Computed values

With r2SCAN, we obtain for CoAl4 (Imma) an enthalpy of formation of -0.26 eV per atom. As measured, CoAl4 (phase not stated) has a formation enthalpy of -38.5 kcal/mol (298 K).